[r2SCAN+U+rVV10] Cs2VI5Cl (space group Cm): calculated E_gap with SO coupling = 0.00 eV
[r²SCAN] molybdenum nickel antimonide (MoNi₆Sb) (space group Pmm2): calculated E_gap with SO coupling = 0.00 eV